Calculated properties

At the r²SCAN level, vacancy-assisted diffusion of substitutional zinc on boron sites in BN [#216] (path: the lowest for long-range travel, charge -4) (remark: the pair may not be bound; not checked against measurements) shows a lowest principal value of the saddle's elastic dipole less the ground state's orientation average (positive if it expands the crystal) of -8.4 eV, a middle principal value of the saddle's elastic dipole less the ground state's orientation average (positive if it expands the crystal) of -2.3 eV and a highest principal value of the saddle's elastic dipole less the ground state's orientation average (positive if it expands the crystal) of 15.7 eV. According to r²SCAN, interstitial La diffusion in calcium fluoride (CaF₂) [Fm3̄m, cubic] (path: the lowest for long-range travel, charge +3) (remark: not checked against measurements) has a lowest principal value of the saddle's elastic dipole less the ground state's orientation average (positive if it expands the crystal) of 5.3 eV, a middle principal value of the saddle's elastic dipole less the ground state's orientation average (positive if it expands the crystal) of 10.1 eV and a highest principal value of the saddle's elastic dipole less the ground state's orientation average (positive if it expands the crystal) of 11.3 eV. According to HSE, interstitial Mn diffusion in cubic Y₂O₃ (path: the lowest for long-range travel, charge +3) (remark: depends on the cell's size; a rival form or path lies close; the supercell may bias an open shell's anisotropy; not checked against measurements) has a lowest principal value of the saddle's elastic dipole less the ground state's orientation average (positive if it expands the crystal) of -17.2 eV, a middle principal value of the saddle's elastic dipole less the ground state's orientation average (positive if it expands the crystal) of -2.0 eV and a highest principal value of the saddle's elastic dipole less the ground state's orientation average (positive if it expands the crystal) of 7.8 eV. According to HSE, interstitial Sb diffusion in HfSiO₄ [I4₁/amd, tetragonal] (path: the lowest for long-range travel along one line, charge +3) (remark: a rival form or path lies close; not checked against measurements) has a lowest principal value of the saddle's elastic dipole less the ground state's orientation average (positive if it expands the crystal) of -6.7 eV, a middle principal value of the saddle's elastic dipole less the ground state's orientation average (positive if it expands the crystal) of -5.5 eV and a highest principal value of the saddle's elastic dipole less the ground state's orientation average (positive if it expands the crystal) of 0.8 eV.